Calculated properties

AsFe₂O₅ in Imma / PBEsol / highest spin moment of any atom 3.698 μB